Calculated properties

[harmonic transition-state theory on r2SCAN+rVV10//rev-vdW-DF2] reaction BH3* + F* → BH2* + HF* on the Ir(111) surface (remark: the same calculation in rev-vdW-DF2 missed its lab check on barriers): log10(k_f/s⁻¹) at 200 °C, per site at unit coverages = 8.1, log10(k_f/s⁻¹) at 300 °C, per site at unit coverages = 9.0, log10(k_f/s⁻¹) at 400 °C, per site at unit coverages = 9.6, base-10 logarithm of the per-site reverse rate constant in s⁻¹ at 300 °C and unit coverages = 9.1
[harmonic transition-state theory on rev-vdW-DF2] SiF2N(CH3)2(ads) → N(CH3)2(ads) + SiF2(ads) on Mo3Si(110) with Si termination (remark: this method missed its lab check on barriers): log10(k_1/s⁻¹), forward step, T = 200 °C = 4.4, log10(k_1/s⁻¹), forward step, T = 300 °C = 6.0, log10(k_1/s⁻¹), forward step, T = 400 °C = 7.2, base-10 logarithm of the per-site reverse rate constant in s⁻¹ at 300 °C and unit coverages = 10.8
[harmonic transition-state theory on RPBE//rev-vdW-DF2] elementary step Mo(NH)(OH)Cl* → Mo(NH)Cl* + OH* on the Mo/N termination of β-Mo2N(001): log10(k_1/s⁻¹), forward step, T = 200 °C = 6.9, log10(k_1/s⁻¹), forward step, T = 300 °C = 7.9, log10(k_1/s⁻¹), forward step, T = 400 °C = 8.6, base-10 logarithm of the per-site reverse rate constant in s⁻¹ at 300 °C and unit coverages = 9.9
[harmonic transition-state theory on r2SCAN+rVV10//rev-vdW-DF2] the reaction CH2C(O)CHC(CH2)O* → CH2CCHC(CH2)O* + O* on Mo(111) (remark: the same calculation in rev-vdW-DF2 missed its lab check on barriers): log10(k_1/s⁻¹), forward step, T = 200 °C = 4.1, log10(k_1/s⁻¹), forward step, T = 300 °C = 5.7, log10(k_1/s⁻¹), forward step, T = 400 °C = 6.8, base-10 logarithm of the per-site reverse rate constant in s⁻¹ at 300 °C and unit coverages = -2.6
[harmonic transition-state theory on r2SCAN+rVV10//rev-vdW-DF2] the reaction CH3CHC* → CH2CHC* + H* on Ni/Si-terminated NiSi(010) (axes b < a < c) (remark: the same calculation in rev-vdW-DF2 missed its lab check on barriers): log10(k_1/s⁻¹), forward step, T = 200 °C = 4.2, log10(k_1/s⁻¹), forward step, T = 300 °C = 5.6, log10(k_1/s⁻¹), forward step, T = 400 °C = 6.6, base-10 logarithm of the per-site reverse rate constant in s⁻¹ at 300 °C and unit coverages = 1.8
[harmonic transition-state theory on RPBE//rev-vdW-DF2] O–P bond scission of PO* to O* + P* over the Si termination of CoSi2(111): log10(k_1/s⁻¹), forward step, T = 200 °C = 3.3, log10(k_1/s⁻¹), forward step, T = 300 °C = 5.0, log10(k_1/s⁻¹), forward step, T = 400 °C = 6.2, base-10 logarithm of the per-site reverse rate constant in s⁻¹ at 300 °C and unit coverages = 8.8
[harmonic transition-state theory on RPBE//rev-vdW-DF2] the reaction Ti(N(CH3)2)(NH3)(Cp)* → Ti(HN(CH3)2)(NH2)(Cp)* on N/Ti-terminated TiN(100) (remark: further bonds break past the saddle): log10(k_1/s⁻¹), forward step, T = 200 °C = 2.1, log10(k_1/s⁻¹), forward step, T = 300 °C = 3.9, log10(k_1/s⁻¹), forward step, T = 400 °C = 5.1, log10 k_r (s⁻¹) for the reverse reaction at 300 °C = 1.8
[harmonic transition-state theory on r2SCAN+rVV10//rev-vdW-DF2] the reaction CH3CH(CH3)OH* → CH3C(CH3)OH* + H* on Cu(111) (remark: the same calculation in rev-vdW-DF2 missed its lab check on barriers; the saddle is mainly another motion than the bond's breaking): log10(k_1/s⁻¹), forward step, T = 200 °C = 0.4, log10(k_1/s⁻¹), forward step, T = 300 °C = 2.6, log10(k_1/s⁻¹), forward step, T = 400 °C = 4.1, base-10 logarithm of the per-site reverse rate constant in s⁻¹ at 300 °C and unit coverages = 9.3, log10 of the reactive sticking coefficient at 300 °C = -7.6
[harmonic transition-state theory on r2SCAN+rVV10//rev-vdW-DF2] SiN(CH3)2(ads) → N(CH3)2(ads) + Si(ads) on CoSi(100) (Co/Si termination) (remark: the same calculation in rev-vdW-DF2 missed its lab check on barriers; no saddle was found on the path; the slab's lower magnetic state isn't used): log10(k_1/s⁻¹), forward step, T = 200 °C = 11.4, log10(k_1/s⁻¹), forward step, T = 300 °C = 12.0, log10(k_1/s⁻¹), forward step, T = 400 °C = 12.4, base-10 logarithm of the per-site reverse rate constant in s⁻¹ at 300 °C and unit coverages = 9.7
[harmonic transition-state theory on optB88-vdW//rev-vdW-DF2] surface reaction HF(ads) → F(ads) + H(ads) on Al/Ni-terminated NiAl(110) (remark: the same calculation in rev-vdW-DF2 missed its lab check on barriers): log10(k_1/s⁻¹), forward step, T = 200 °C = 11.9, log10(k_1/s⁻¹), forward step, T = 300 °C = 11.9, log10(k_1/s⁻¹), forward step, T = 400 °C = 11.8, base-10 logarithm of the per-site reverse rate constant in s⁻¹ at 300 °C and unit coverages = 2.3, log10 of the reactive sticking coefficient at 300 °C = -0.3
[harmonic transition-state theory on r2SCAN+rVV10//rev-vdW-DF2] reaction C2H5* → CH3CH* + H* on Ru/Si-terminated CsCl-type RuSi(110) (remark: the same calculation in rev-vdW-DF2 missed its lab check on barriers): log10(k_1/s⁻¹), forward step, T = 200 °C = 7.0, log10(k_1/s⁻¹), forward step, T = 300 °C = 7.9, log10(k_1/s⁻¹), forward step, T = 400 °C = 8.6, base-10 logarithm of the per-site reverse rate constant in s⁻¹ at 300 °C and unit coverages = 9.8
[harmonic transition-state theory on rev-vdW-DF2] reaction SiH3SiHSiH3* → SiH3SiH* + SiH3* on Si-terminated MnP-type RhSi(011) (axes b < a < c) (remark: this method missed its lab check on barriers; an adsorbate has partly split): log10(k_1/s⁻¹), forward step, T = 200 °C = 8.3, log10(k_1/s⁻¹), forward step, T = 300 °C = 9.2, log10(k_1/s⁻¹), forward step, T = 400 °C = 9.9
[harmonic transition-state theory on rev-vdW-DF2] the reaction Al(acac)(CH3)* → Al(CH3)* + acac* on Al/Sc-terminated Al3Sc(111), acac: acetylacetonate (remark: this method missed its lab check on barriers; DFT didn't follow the whole path): log10(k_1/s⁻¹), forward step, T = 200 °C = 7.5, log10(k_1/s⁻¹), forward step, T = 300 °C = 8.3, log10(k_1/s⁻¹), forward step, T = 400 °C = 9.0, base-10 logarithm of the per-site reverse rate constant in s⁻¹ at 300 °C and unit coverages = 8.2
[harmonic transition-state theory on r2SCAN+rVV10//rev-vdW-DF2] CH3NCH(ads) → CH3N(ads) + CH(ads) on Al3Ta(110) with Al termination (remark: the same calculation in rev-vdW-DF2 missed its lab check on barriers): log10(k_1/s⁻¹), forward step, T = 200 °C = 2.5, log10(k_1/s⁻¹), forward step, T = 300 °C = 4.4, log10(k_1/s⁻¹), forward step, T = 400 °C = 5.6, base-10 logarithm of the per-site reverse rate constant in s⁻¹ at 300 °C and unit coverages = -1.5
[harmonic transition-state theory on r2SCAN+rVV10//rev-vdW-DF2] the reaction HCN* → CN* + H* on Si-terminated tetragonal MoSi2(112) (remark: the same calculation in rev-vdW-DF2 missed its lab check on barriers; the surface itself rearranges): log10(k_1/s⁻¹), forward step, T = 200 °C = 0.8, log10(k_1/s⁻¹), forward step, T = 300 °C = 3.0, log10(k_1/s⁻¹), forward step, T = 400 °C = 4.6
[harmonic transition-state theory on optB88-vdW//rev-vdW-DF2] decomposition of adsorbed AlH(N(CH3)3) to adsorbed Al(N(CH3)3) and an adsorbed hydrogen atom on the Al/Rh-terminated (110) surface of RhAl (remark: the same calculation in rev-vdW-DF2 missed its lab check on barriers): log10(k_1/s⁻¹), forward step, T = 200 °C = 13.0, log10(k_1/s⁻¹), forward step, T = 300 °C = 13.1, log10(k_1/s⁻¹), forward step, T = 400 °C = 13.1, base-10 logarithm of the per-site reverse rate constant in s⁻¹ at 300 °C and unit coverages = 11.2
[harmonic transition-state theory on RPBE//rev-vdW-DF2] the reaction H2* + F* → HF* + H* on W(110): log10(k_f/s⁻¹) at 200 °C, per site at unit coverages = 4.5, log10(k_f/s⁻¹) at 300 °C, per site at unit coverages = 5.9, log10(k_f/s⁻¹) at 400 °C, per site at unit coverages = 6.8, base-10 logarithm of the per-site reverse rate constant in s⁻¹ at 300 °C and unit coverages = 9.3
[harmonic transition-state theory on RPBE//rev-vdW-DF2] the reaction Ti(CH3CH(CH3)O)2* → Ti(CH3CH(CH3)O)* + CH3CH(CH3)O* on Al-terminated Al3Ti(110) (remark: the program warned about an electronic state): log10(k_1/s⁻¹), forward step, T = 200 °C = 2.2, log10(k_1/s⁻¹), forward step, T = 300 °C = 4.0, log10(k_1/s⁻¹), forward step, T = 400 °C = 5.4, base-10 logarithm of the per-site reverse rate constant in s⁻¹ at 300 °C and unit coverages = 7.2
[harmonic transition-state theory on r2SCAN+rVV10//rev-vdW-DF2] the reaction AlH(CH3)2Br* → AlH(CH3)Br* + CH3* on Al-terminated γ-TiAl(110) (remark: the same calculation in rev-vdW-DF2 missed its lab check on barriers; a bond is so stretched that an adsorbate may be little more than its pieces; the slab's lower magnetic state isn't used; further bonds break past the saddle): log10(k_1/s⁻¹), forward step, T = 200 °C = 8.4, log10(k_1/s⁻¹), forward step, T = 300 °C = 9.2, log10(k_1/s⁻¹), forward step, T = 400 °C = 9.7
[harmonic transition-state theory on RPBE//rev-vdW-DF2] the reaction Rh(acac)(cod)* → Rh(CH3C(O)CHC(CH2)O)(cod)* + H* on Rh(111), acac: acetylacetonate, cod: 1,5-cyclooctadiene (remark: the reactant is unbound in this method, so this means little): log10(k_1/s⁻¹), forward step, T = 200 °C = 8.3, log10(k_1/s⁻¹), forward step, T = 300 °C = 9.1, log10(k_1/s⁻¹), forward step, T = 400 °C = 9.7
[harmonic transition-state theory on r2SCAN+rVV10//rev-vdW-DF2] the reaction SiBr2I2* → SiBrI2* + Br* on Si-terminated C49-TiSi2(021) (axes a < c < b) (remark: the same calculation in rev-vdW-DF2 missed its lab check on barriers; the path may rise further; only an estimate, as no saddle converged): log10(k_1/s⁻¹), forward step, T = 200 °C = 12.1, log10(k_1/s⁻¹), forward step, T = 300 °C = 12.2, log10(k_1/s⁻¹), forward step, T = 400 °C = 12.3, log10 of the reactive sticking coefficient at 300 °C = -1.0
[harmonic transition-state theory on optB88-vdW//rev-vdW-DF2] dissociation of adsorbed SiH2F into SiH2* and F* on Si-terminated Mo5Si3(110) (remark: the same calculation in rev-vdW-DF2 missed its lab check on barriers): log10(k_1/s⁻¹), forward step, T = 200 °C = 0.3, log10(k_1/s⁻¹), forward step, T = 300 °C = 2.5, log10(k_1/s⁻¹), forward step, T = 400 °C = 4.0, base-10 logarithm of the per-site reverse rate constant in s⁻¹ at 300 °C and unit coverages = 6.8
[harmonic transition-state theory on RPBE//rev-vdW-DF2] surface reaction Al(CH3)2* + IrCl(CO)3* ⟶ Al(CH3)2Cl* + Ir(CO)3* on the Al/Ir-terminated IrAl(110) slab: log10(k_f/s⁻¹) at 200 °C, per site at unit coverages = 10.6, log10(k_f/s⁻¹) at 300 °C, per site at unit coverages = 11.1, log10(k_f/s⁻¹) at 400 °C, per site at unit coverages = 11.4, base-10 logarithm of the per-site reverse rate constant in s⁻¹ at 300 °C and unit coverages = 1.5
[harmonic transition-state theory on optB88-vdW//rev-vdW-DF2] elementary step BHN(C(CH3)(NCH3))(CH3)* → BH* + Me-amd* on the (0001) surface of ruthenium, Me-amd: N,N'-dimethylacetamidinate (remark: the same calculation in rev-vdW-DF2 missed its lab check on barriers): log10(k_1/s⁻¹), forward step, T = 200 °C = 3.7, log10(k_1/s⁻¹), forward step, T = 300 °C = 5.6, log10(k_1/s⁻¹), forward step, T = 400 °C = 7.0, base-10 logarithm of the per-site reverse rate constant in s⁻¹ at 300 °C and unit coverages = 8.6